Calculated properties

The 11 O atoms (those within 4 Å of the defect) at an O vacancy (charge +2; the missing O was bonded to 1 Ga and 3 Zn; nearest metals Zn at 1.8 Å, Ga at 2.0 Å, Zn at 2.8 Å, Zn at 2.8 Å and In at 3.5 Å) in low-density a-InGaZnO4 (ρ = 5.24 g/cm³) was studied in r2SCAN meta-GGA (remark: not checked against measurements; a learned potential made the glass; includes a lasting rearrangement of the glass; without the cell's charged background, about 0.2 eV higher per unit of positive charge), where its initial-state ⟨E_B(defect) − E_B(no defect)⟩ for the O 1s level of the same atoms equals 0.06 eV.